{"formula": "W on Ga's site with added H near the interface of amorphous Al2O3 on β-Ga2O3(-201)", "case": "at a depth of 7.0 Å inside the β-Ga₂O₃, measured from interface 1", "xc": "HISS", "remark": "one site in one model; the passivant doesn't stay bonded at the defect; its depth differs with its charge; not checked against measurements", "transition level above valence band of β-Ga2O3 (+4/+3) [eV]": 2.07, "transition level above valence band of β-Ga2O3 (+3/+2) [eV]": 2.91, "transition level above valence band of β-Ga2O3 (+2/+1) [eV]": 4.11, "transition level above valence band of β-Ga2O3 (+1/0) [eV]": 5.20}
{"formula": "MoSi2", "sg": "I4/mmm", "case": "Mg migration by the vacancy mechanism, on Si's site, paired with a vacancy of Si, rich limits set by the pure elements or spontaneous vacancies, ignoring other compounds", "xc": "PBEsol on r2SCAN geometries", "remark": "the same calculation in r2SCAN missed its lab check; may not be converged with the cell's size; diffusion in real samples may be far faster", "activation energy of diffusion with equilibrium vacancies (Mo-rich) [eV]": 2.59, "activation energy of diffusion with equilibrium vacancies (Si-rich) [eV]": 3.49}
{"formula": "CdTe", "case": "Teᵢ, spin magnetic moments of 1 and 0 μB in charge states +1 and 0, respectively", "xc": "HISS", "mass-weighted displacement ΔQ between the charge states (+1/0) [amu^½ Å]": 9.78, "largest displacement of an atom between the charge states (+1/0) [Å]": 0.37}
{"formula": "Si at the Σ11 (332) symmetric tilt boundary about [11̄0] in fcc Cu", "case": "substitutional at Cu site, 0.83 solute atoms/nm²", "xc": "r2SCAN meta-GGA", "shortest Si-Cu distance [Å]": 2.33, "Bader charge of the Si solute [e]": 0.18, "expansion normal to the boundary, relative to the clean one [Å]": -0.01}
{"formula": "sublimation Zn2(C7H21N2SSi2)2(Me)2(s) → Zn2(C7H21N2SSi2)2(Me)2(g) (C7H21N2SSi2 has SMILES C[S+]([N-][Si](C)(C)C)[N-][Si](C)(C)C)", "case": "molecular crystal, space group P21/c, Z = 4 in the primitive cell", "xc": "r2SCAN+rVV10//rev-vdW-DF2", "remark": "the same calculation in rev-vdW-DF2 missed its lab check on differences between like compounds", "static sublimation energy (no vibrations) [kJ/mol]": 135.9, "sublimation enthalpy at 298 K (estimated as the static energy minus 2RT) [kJ/mol]": 130.9}
{"formula": "zinc-blende-type GaN alloyed with Ca and Nb at cation fractions of 16.7% and 8.33%, respectively", "case": "fully relaxed, single Ga₃₆Ca₈Nb₄N₄₈ SQS", "xc": "r2SCAN+rVV10", "effective coordination number of N": 3.6, "mean bond length of N [Å]": 1.971}
{"formula": "α-Al₂O₃ (0001), clean surface", "case": "reaction Al* + 3 HCl(g) + N2H4(g) → Al vacancy holding 3 H + AlCl3(N2H4)(g) at a top Al atom (originally bonded to 3 O), periodic surface cell, 1.37 nm² in area", "xc": "rev-vdW-DF2//r2SCAN+rVV10", "remark": "not checked against measurements", "overall reaction energy per atom removed [eV]": -2.85}
{"formula": "InP", "case": "nearest-neighbor P_In–P_In pair, charge +2, Cs symmetry, local vibrational mode: the highest of 12 found about its light atoms, shared by the defect's P and P", "xc": "r2SCAN meta-GGA", "remark": "the defect has a further local mode, which wasn't calculated; further local modes may be missing; may depend on the cell's size and k-points", "harmonic wavenumber [cm-1]": 391}
{"formula": "gaseous Mo(NtBu)F2", "case": "name: (tert-butylimido)difluoromolybdenum", "xc": "binary-encounter-Bethe (BEB) theory on G0W0 levels//ωB97X-D3(BJ)", "remark": "not checked against measurements", "total electron-impact ionization cross section at 70 eV [Å²]": 20.2, "total electron-impact ionization cross section at 100 eV [Å²]": 20.2, "total electron-impact ionization cross section at 200 eV [Å²]": 16.7, "total electron-impact ionization cross section at 500 eV [Å²]": 10.2, "total electron-impact ionization cross section at 1000 eV [Å²]": 6.25}
{"formula": "amorphous-phase Ga₂O₃", "case": "O atom (bonded to 3 Ga; 2.73 Å from the defect) at an O vacancy holding one H (charge +1; as H on metal; the missing O was bonded to 3 Ga; nearest metals Ga at 1.6 Å, Ga at 2.8 Å, Ga at 3.0 Å, Ga at 3.1 Å and Ga at 3.3 Å)", "xc": "r2SCAN meta-GGA", "remark": "not checked against measurements; a learned potential made the glass; without the cell's charged background, about 0.2 eV higher per unit of positive charge; with the core hole its sign may differ", "initial-state O 1s binding-energy shift (relative to its element's mean in the defect-free film) [eV]": 0.36, "initial-state O 1s binding-energy shift (relative to the same atom without the defect) [eV]": -0.14}
{"formula": "single B adatom on clean NiAl(110)", "xc": "RPBE", "remark": "the same calculation in r2SCAN+rVV10 missed its lab check on barriers", "hopping diffusion barrier in the easiest direction [eV]": 1.363}
{"formula": "clean Si(111)-(2×2) with adatoms", "case": "reaction Si3H8(g) → Si3H7* + H* (dissociative adsorption; Si3H7 goes to the Si rest atom and H to the Si adatom) at an adatom and the nearest rest atom (bare Si and bare Si), slab model with a 1.54 nm² lateral cell", "xc": "transition-state theory on rev-vdW-DF2//r2SCAN+rVV10", "remark": "r2SCAN+rVV10 missed its lab check on barriers; a lower path may exist", "log10 of the rate constant of crossing the barrier in s⁻¹ (from the adsorbed state, 800 °C)": 9.1, "log10 of the rate constant of crossing the barrier in s⁻¹ (from the adsorbed state, 1000 °C)": 9.5}
{"formula": "Si dangling bond back-bonded to three N atoms near the interface of Si₃N₄ on the polar faces of GaN", "case": "1.0 Å into the amorphous Si3N4 from interface 2, the N face, (000-1), of GaN against Si3N4, total charge 0, reaction: Si• + HF → Si-F + H", "xc": "HSE06 hybrid DFT", "remark": "one path at one site in one model; the released atom ends up bonded, not free; the top is that of the reactants' approach, before the bond breaks; not checked against measurements", "energy of the transition state relative to the neutral dangling bond alone and HF in the gas [eV]": 0.18}
{"formula": "hexagonal Hf", "sg": "P6₃/mmc", "case": "migration of the F interstitial, approximately isotropic, value for the fastest direction, F₂ gas at 1 bar, hypothetical dilute solid solution with no compound phases", "xc": "PBEsol + harmonic transition-state theory on rescaled r2SCAN geometries and vibrations", "remark": "not checked against measurements; beyond the dilute limit, so only a formal value", "log10 of the permeability in atoms/(m s) (100 °C)": 45.7, "log10 of the permeability in atoms/(m s) (400 °C)": 33.4, "log10 of the permeability in atoms/(m s) (800 °C)": 27.8}
{"formula": "Ga_As near the HfO₂/GaAs(110) interface", "case": "1.1 Å deep in GaAs, measured from interface 1 (upper (110) face of GaAs against HfO₂), 3 Ga + 1 Hf neighbours", "xc": "HSE06 hybrid DFT", "remark": "one site in one model; this method missed its lab check", "effective correlation energy U (charge +1) [eV]": 0.08}
{"formula": "an extra Rh atom in organosilicate glass (SiCOH) with CH2 as a quarter of its bridges", "case": "charge +2, mean over cells' lowest sites", "xc": "r2SCAN meta-GGA", "remark": "this method missed its lab check; the glass is a bond-switching model", "distance from Rh to its nearest atom [Å]": 1.99}
{"formula": "Mg_1 on Re(0001)", "xc": "transition-state theory on PBEsol with r2SCAN+rVV10's prefactor", "remark": "the same calculation in r2SCAN+rVV10 missed its lab check on barriers", "rate per path of hopping in the easiest direction (25 °C) [s⁻¹]": 5.9e+10, "rate per path of hopping in the easiest direction (100 °C) [s⁻¹]": 1.3e+11}
{"formula": "non-crystalline In–Ga–Zn oxide with [In]:[Ga]:[Zn] = 5:1:6", "case": "O atom (bonded to 1 In and 3 Zn; 3.88 Å from the defect) at an O vacancy holding two H (charge +2; as one H on metal and a hydroxyl; the missing O was bonded to 4 Zn; nearest metals Zn at 1.9 Å, Zn at 1.9 Å, Zn at 2.0 Å, Zn at 2.0 Å and Ga at 3.6 Å)", "xc": "r2SCAN meta-GGA", "remark": "such values missed their lab check; a learned potential made the glass", "quadrupole coupling C_Q of ¹⁷O [MHz]": -2.92, "field-gradient asymmetry η": 0.63}
{"formula": "GaAs", "case": "nearest-neighbor Si_Ga–Hᵢ pair, S = 1/2 center, net charge +1, symmetry ~C3v", "xc": "DD-PBE0 on HSE06 geometries", "remark": "this charge is never the stable one", "net spin on all the As atoms [electrons]": 0.62, "net spin on all the Ga atoms [electrons]": 0.11, "net spin on all the H atoms [electrons]": 0.13, "net spin on all the Si atoms [electrons]": 0.13}
{"formula": "alpha-quartz GeO₂", "sg": "P3₁21", "case": "Rh_Ge", "xc": "r2SCAN with HSE06 band edges", "remark": "a charge may not be stable; a further charge may be stable", "lowest stable charge [e]": -3}
{"formula": "m-HfO₂", "case": "nearest-neighbor La_Hf–Liᵢ pair, lowest-energy structure taken separately for each charge", "xc": "DD-r2SCAN", "remark": "not checked against measurements", "transition level above valence band (+1/0) [eV]": 1.08, "pressure coefficient of the transition level's height above the valence band (+1/0) [meV/GPa]": -5, "pressure coefficient of the transition level's depth below the conduction band (+1/0) [meV/GPa]": 13}
{"formula": "a-Ta₂O₅ with 4.7 OH/nm²", "case": "reaction O-AlEt2* + H2O → O-AlEt(OH)* + C2H6 (co-reactant's ligand exchange; following O-H* + AlEt3 → O-AlEt2* + C2H6; the grafted Al is bonded to one O and one OH of the surface), slab model with a 1.27 nm² lateral cell", "xc": "r2SCAN+rVV10", "remark": "one patch of a glass that a learned potential made", "zero-point correction to the activation barrier (from the adsorbed state) [eV]": -0.10, "zero-point correction to the transition-state energy (relative to the separated reactants) [eV]": 0.02, "zero-point correction to the adsorption energy before reaction [eV]": 0.12, "zero-point correction to the reaction energy (from the separated reactants to the separated products) [eV]": 0.07}
{"formula": "Ag(111) surface carrying 6.9 adsorbed oxygen atoms per nm², with no termination before adsorption", "case": "periodic surface cell, 0.86 nm² in area", "xc": "r2SCAN+rVV10", "remark": "a rebuilt layer, which a real surface needn't reach", "mean Bader charge (added O bonded to 4 Ag, with at least one of those over 0.6 Å above it) [e]": -0.99, "mean O-Ag bond length (added O bonded to 4 Ag, with at least one of those over 0.6 Å above it) [Å]": 2.166}
{"formula": "multilayer MoSe₂ (layers: 5, stacking: AbA BcB AbA CaC AbA)", "case": "stacking listed bottom to top, anions in uppercase", "xc": "DFT-LDA", "remark": "not checked against measurements", "spacing between the facing atomic planes of layers 1 and 2 (from the bottom) [Å]": 3.039, "spacing between the facing atomic planes of layers 2 and 3 (from the bottom) [Å]": 3.047, "spacing between the facing atomic planes of layers 3 and 4 (from the bottom) [Å]": 3.049, "spacing between the facing atomic planes of layers 4 and 5 (from the bottom) [Å]": 3.042}